Simulation summary

crystal  space group  functional  L* value  redness (a*)  color parameter b*  chroma C*
Cu15 Ga4 Si1  P4/mmm  r²SCAN  86  -3  6  7
Al1 Pd6 Se2  I4mm  r²SCAN  84  0.00  4  4
Cu9 Ho1 Mg2  P6_3/mmc  r²SCAN  86  5  7  8
Ru2 Si3 Y3  Cmcm  r²SCAN  71  0.00  0.00  0.00